diamond cubic Si, iron in an interstitial position, charge +1, spin 3/2, about C3v symmetry, nucleus: Si with 4 Si at 2.33 to 2.35 Å, 4.8 Å from the atom with the most spin by PBEsol on HSE06 geometries => net unpaired spin inside the atomic Voronoi polyhedron 0.025 electrons